DFT results

formula & symmetry & case & method & remark & result & experiment \\
\hline
orthorhombic MoW$_3$O$_{12}$ & Pmm2, orthorhombic & biaxially strained by -4.5% in the (001) plane & DFT (PBE) & doubtful: the gap is so narrow that the bands may be inverted & electron band mass 0.24 m₀ & - \\
orthorhombic In$_4$P$_2$AsSb & Pmm2, orthorhombic & uniaxially strained by +1.5% along [010] & DFT (PBE) & - & maximum first-shell bond length around antimony 2.819 Å; average transverse strain -0.428 % & - \\
Janus SnSSe & - & - & PBE+D3(BJ) & - & theoretical lowest direct bandgap 1.231 eV & - \\
cubic copper tantalum selenide (Cu$_3$TaSe$_4$) & P$\bar{4}$3m, cubic & in the unit cell of Cu$_3$TaS$_4$ & DFT (PBE) & without LO-TO splitting & ω$_{max}$(Γ) 277 cm⁻¹ & - \\
orthorhombic AlInMgO$_4$ & Imma, orthorhombic & biaxially strained by -0.75% in the (001) plane & MACE-MPA-0 (machine-learned potential) & - & volume per atom 11.4 A^3/atom & - \\
hexagonal cadmium(II) sulfide & - & - & DFT (r2SCAN) & - & electron band mass 0.16 m₀ & electron mass = 0.21 m_e (average weighted mass) \\
MnTe & Cmc21 & -0.75% uniaxial strain along [010] & DFT (PBEsol) & - & net spin moment 0.00 μB/atom & - \\
monoclinic Na$_2$H$_2$OSe & Pm, monoclinic & under 8 GPa pressure & DFT-LDA & - & maximum first-shell bond length around hydrogen 1.504 Å; change in cell volume -19.08 % & - \\
CsCl-type cobalt aluminide & - & in the unit cell of CoFe & AM05 & - & DOS near E$_F$ (about ±0.2 eV) 0.461 states/eV per atom; average v$_F$ 3.229 10⁵ m/s; largest atomic spin magnetic moment 0.000 μ_B & - \\
orthorhombic MgGeN2 & Pna21 & +3% uniaxial strain along [010], other dimensions held & DFT (PBEsol) & - & electron band mass 0.23 m₀ & - \\
Zr4VN5 & R-3m & - & PET-OMat-S (machine-learned potential) & - & volume per atom 11.5 A^3/atom & - \\
NaPt3Al & P6/mmm & - & LAK & - & volume per atom 17.9 A^3/atom & - \\